DFT results

crystal, symmetry, functional, Sommerfeld coefficient [mJ/(mol K²)]
tetragonal RaAuH₂, P4/mbm, PBEsol with the coupling to phonons, 4.72
NiAs-type TiAs, -, PBEsol with the coupling to phonons, 5.39
cubic TlSe, Fm3̄m, PBEsol with the coupling to phonons, 4.94
hexagonal HfRh₆Si₄, P6̄m2, PBEsol with the coupling to phonons, 11.33
tetragonal BaRh₂Ge₂, I4/mmm, PBEsol with the coupling to phonons, 3.51
C14 YMg2, P63/mmc, PBEsol with the coupling to phonons, 11.56
cubic ZrCu₄In, F4̄3m, PBEsol with the coupling to phonons, 11.07
antiperovskite La3AlN, Pm-3m, PBEsol with the coupling to phonons, 8.70
FeB-type YNi, -, PBEsol with the coupling to phonons, 5.64
tetragonal Ti₃Ta₂Sb, P4/mmm, PBEsol with the coupling to phonons, 24.41
hexagonal ScTiBe₂Ge₂, P6₃/mmc, PBEsol with the coupling to phonons, 7.88
tetragonal Li₂AgSi₂, I4₁/amd, PBEsol with the coupling to phonons, 2.88
tetragonal SrCuAl₂Si, I4mm, PBEsol with the coupling to phonons, 3.34
tetragonal Re₂AlSi, P4mm, PBEsol with the coupling to phonons, 5.59
trigonal LiNb₂Se₄, P3̄m1, PBEsol with the coupling to phonons, 13.20
tetragonal Ti₃Nb₃HgIn, P4mm, PBEsol with the coupling to phonons, 19.17
monoclinic Ca₂C, C2/m, PBEsol with the coupling to phonons, 7.41
tetragonal MgTlBiH, P4/nmm, PBEsol with the coupling to phonons, 4.90
orthorhombic NaPd₃H₂, Cmmm, PBEsol with the coupling to phonons, 5.66
orthorhombic ThSnH, Cmcm, PBEsol with the coupling to phonons, 7.01
pyrite-type SiP2, Pa-3, PBEsol with the coupling to phonons, 1.18
hexagonal Nb₂CN, P6₃/mmc, PBEsol with the coupling to phonons, 5.09
CsCl-type LiPd, -, PBEsol with the coupling to phonons, 2.37
LiLa2Rh, Fm-3m, PBEsol with the coupling to phonons, 18.28